Computed values

Calculations on an iridium-on-indium substitution (IrIn) in bixbyite indium(III) oxide (charge +2, spin 1, on the In site with 6 O at a mean 2.18 Å, about Ci symmetry, nucleus: In with 6 O at 2.10 to 2.37 Å, 3.37 Å from the atom with the most spin, mean of 2 alike) with hybrid DFT (HSE06) (remark: the isotropic part lacks core polarization) yield an A(¹¹⁵In) principal value (smallest in magnitude) of 33.7 MHz, an A(¹¹⁵In) principal value (second largest in magnitude) of 35.1 MHz and a ¹¹⁵In HFC tensor principal value of greatest magnitude of 46.5 MHz.